First-principles data

According to r2SCAN, Ag2Ga2Sn (space group C2/m) has a DOS(E_F) of 0.30 per eV per atom. According to r2SCAN, SrIr2Sb2 (space group P21/m) has a DOS(E_F) of 0.50 per eV per atom. At the r2SCAN level, RbRuOsO6 (space group Imma) shows a DOS(E_F) of 0.22 per eV per atom. At the r2SCAN level, Hf4SnC2S (space group P-6m2) shows a DOS(E_F) of 0.33 per eV per atom. According to r²SCAN+rVV10, La4BiTe3 (space group Cmmm) has a DOS(E_F) of 0.55 per eV per atom. At the r2SCAN level, TaAgAu2 (space group R3m) shows a DOS(E_F) of 0.42 per eV per atom. At the r2SCAN level, Au4GeBi (space group F-43m) shows a DOS(E_F) of 0.39 per eV per atom. At the r2SCAN level, ScNi2IrB (space group P4/mmm) shows a DOS(E_F) of 0.41 per eV per atom. According to r2SCAN, Y2Ag3In (space group Fmmm) has a DOS(E_F) of 0.61 per eV per atom. At the r2SCAN level, CaSc5Se6 (space group C2/m) shows a DOS(E_F) of 0.50 per eV per atom. According to r2SCAN, MnPt4Al3 (space group R-3m) has a DOS(E_F) of 0.28 per eV per atom. At the r²SCAN+rVV10 level, La5GeBi2 (space group Pnma) shows a DOS(E_F) of 0.62 per eV per atom. At the r2SCAN level, Sr2CaAu4Zn3 (space group P-4m2) shows a DOS(E_F) of 0.47 per eV per atom. According to r2SCAN, YGa3Al2 (space group C2/c) has a DOS(E_F) of 0.25 per eV per atom. At the r2SCAN level, Hf5Mn4Rh (space group P4/mmm) shows a DOS(E_F) of 0.71 per eV per atom. According to r2SCAN, Ti8PdSi2Bi4 (space group I-42m) has a DOS(E_F) of 0.74 per eV per atom. According to r2SCAN, Nb2Co4Zn3 (space group C2/m) has a DOS(E_F) of 0.33 per eV per atom. According to r2SCAN, FeNi14Ir (space group Amm2) has a DOS(E_F) of 1.02 per eV per atom. At the r2SCAN level, SrCaBiF2 (space group I4mm) shows a DOS(E_F) of 0.13 per eV per atom. According to r2SCAN, Mg7Ni2Cu2 (space group C2/m) has a DOS(E_F) of 0.41 per eV per atom. According to r2SCAN, TiPd4Zn3 (space group Pmma) has a DOS(E_F) of 0.36 per eV per atom. According to r2SCAN, ordered Ni3Sn0.2Ge0.8 (space group P4/mmm) has a DOS(E_F) of 0.46 per eV per atom. At the r2SCAN level, TiRhP (space group Pnma) shows a DOS(E_F) of 0.14 per eV per atom. According to r2SCAN, CaY3Mg6 (space group P21/m) has a DOS(E_F) of 0.65 per eV per atom. At the r2SCAN level, MgPdInSn (space group P3m1) shows a DOS(E_F) of 0.33 per eV per atom. According to r2SCAN, Mn3Co4As (space group I4/mmm) has a DOS(E_F) of 0.39 per eV per atom. At the r2SCAN level, Ti3V2Si3 (space group P63/mcm) shows a DOS(E_F) of 0.44 per eV per atom. At the r2SCAN level, Ca2Zn12Ga5 (space group R-3m) shows a DOS(E_F) of 0.20 per eV per atom. According to r2SCAN, Rh2ZnSn (space group Fm-3m) has a DOS(E_F) of 0.53 per eV per atom. At the r2SCAN level, AgZn3 (space group Pmm2) shows a DOS(E_F) of 0.21 per eV per atom. At the r²SCAN+rVV10 level, Au2Sb3 (space group R-3m) shows a DOS(E_F) of 0.50 per eV per atom. According to r2SCAN, CrNiPdPt (space group I-4m2) has a DOS(E_F) of 0.90 per eV per atom.